Calculated properties

According to HSE06, a substitutional Cu impurity at the Hf site in HfSiO$_{4}$ (space group I4$_{1}$/amd) (overall spin moment 3 μB when the defect charge is 0, 2 μB when it is -1) (remark: the same atoms are lower as another defect; the spin is unsure) has a transition level above valence band (0/-1) of 0.92 eV and a transition level below conduction band (0/-1) of 6.32 eV. At the LAK on r2SCAN geometries level, an O atom (bonded to 3 In and 1 Zn; 3.24 Å from the defect) at interstitial H (charge +1; as a hydroxyl; nearest metals In at 2.6 Å, In at 2.6 Å, Zn at 2.7 Å, Zn at 2.7 Å and In at 3.0 Å) in amorphous In-Ga-Zn oxide (In:Ga:Zn = 5:1:6) (remark: such values missed their lab check; a learned potential made the glass) shows a quadrupole coupling C_Q of ¹⁷O of 2.68 MHz. At the HSE06 level, Li at an interstitial site neighboring a substitutional C impurity at the Si site in α-quartz SiO$_{2}$ (lowest-energy configuration for each charge state) (remark: not checked against measurements) shows a lowest principal value of the elastic dipole (positive if it expands the crystal) (charge +1, Fermi level at the valence band top) of -10.1 eV, a middle principal value of the elastic dipole (positive if it expands the crystal) (charge +1, Fermi level at the valence band top) of -6.4 eV and a highest principal value of the elastic dipole (positive if it expands the crystal) (charge +1, Fermi level at the valence band top) of -2.9 eV. According to CCSD(T)//ωB97X-D3(BJ), the gas-phase dissociative electron attachment e⁻ + HfCl2(OiPr) → HfCl2⁻ + OiPr (remark: not checked against measurements) has a thermochemical threshold energy at 0 K of 4.04 eV. According to r2SCAN, Pt at an interstitial site in α-Al$_{2}$O$_{3}$ (space group R$\bar{3}$c) (M$_{tot}$ = 1 μ_B at q = -1, M$_{tot}$ = 0 μ_B at q = -2, metastable state at q = -2) (remark: one charge is never the lowest (negative U); such barriers missed their lab check, and real ones can be far lower) has a classical capture barrier from the configuration-coordinate curves (electron capture at charge -1) of 0.06 eV, a Marcus capture barrier (electron capture at charge -1) of 0.05 eV and a Marcus capture barrier (hole capture at charge -2) of 2.34 eV. At the r2SCAN level, a substitutional Pt impurity at the Mg site in MgZn$_{7}$Se$_{8}$ (space group F$\bar{4}$3m) (atomically ordered alloy) (remark: the spin is unsure) shows a unpaired electrons (charge 0) of 2, a unpaired electrons (charge -1) of 1, a unpaired electrons (charge -2) of 0.0, a local moment on the Pt atom (charge 0, in its PAW sphere) of 0.93 μB and a local moment on the Pt atom (charge -1, in its PAW sphere) of 0.55 μB. According to rev-vdW-DF2//r2SCAN+rVV10, the etch step (*N)2SiF2 + H2O(g) → (*N)SiF2(OH) + *NH (H2O breaking the Si-N back bond; once the site has reacted with 1 HF; the site also has a dative bond to *NH2) on β-Si3N4(0001) with 6.0 F and 6.0 NH per nm² (1.50 nm² cell) (remark: not checked against measurements) has an adsorption energy before reaction (negative if bound) of -0.37 eV. According to PBEsol, Mg and Zr co-doped wurtzite AlN (16.7% and 16.7% of cation sites, respectively) (biaxially strained (-1%) (0001) film, single Al$_{32}$Mg$_{8}$Zr$_{8}$N$_{48}$ SQS, coherent polarization reversal through the layered hexagonal phase) (remark: not checked against measurements) has a switching barrier of 284.6 meV per formula unit, an energy of the reversed state relative to the start, with the dopants left in place of -5.8 meV per formula unit and a spontaneous polarization (half the charge switched along c) of 119.8 μC/cm². At the PBEsol on HSE06 geometries level, Sc on Hf's site next to Ti on Hf's site in HfZrO4 (space group Pc) (polar orthorhombic phase, Hf and Zr in alternate (001) planes, charge 0, spin 1/2, about C1 symmetry) (remark: a lower, rearranged state exists) shows a net spin on all the Hf atoms of 0.00 electrons, a net spin on all the O atoms of 1.04 electrons, a net spin on all the Sc atoms of -0.01 electrons, a net spin on all the Ti atoms of -0.02 electrons and a net spin on all the Zr atoms of -0.01 electrons. According to HSE06 ΔSCF on r2SCAN+rVV10 geometries, a surface O atom (bonded to 3 In, and to Si of the adsorbate; 0.2 Å above the adsorbate-free surface's top heavy atom) beside reacted SiH2Cl2 (split into ClH2Si (on O) and Cl (on In)) on C-type (bixbyite) In$_{2}$O$_{3}$(111) without adsorbates (coverage 0.56 × 10¹⁴ cm⁻²) (remark: its lab check passed, but had no case like this; other products may be lower) has a core-level O 1s binding energy (from the vacuum level of the adsorbate-free surface, calibrated to one measured line) of 536.68 eV and a core-level O 1s binding-energy shift (relative to the substrate's own line) of 1.78 eV. At the PBEsol level, the band of the Ga-O stretch of OH bonded to Ga (4 modes per cell) at the reacting site before the step O-H* + SiMe3(NMe2) → O-SiMe3* + HNMe2 on saturated GaAs(110) with one Ga–OH bond per topmost Ga and one As–H bond per topmost As (cell area 1.4 nm²) (remark: not checked against measurements) shows an infrared intensity (per cell, field normal to the surface) of 63 km/mol. At the LAK on r2SCAN geometries level, a Ga atom (bonded to 4 O; 2.30 Å from the defect) at interstitial H (charge -1; as H on metal; nearest metals In at 1.7 Å, Ga at 2.3 Å, Ga at 2.7 Å, Ga at 2.9 Å and Ga at 3.0 Å) in amorphous In-Ga oxide (In:Ga = 1:5) (remark: such values missed their lab check; a learned potential made the glass; usually not the lowest form at this charge; includes a lasting rearrangement of the glass; the sign means little, as η is near 1) shows a quadrupole coupling C_Q of ⁷¹Ga of 22.7 MHz.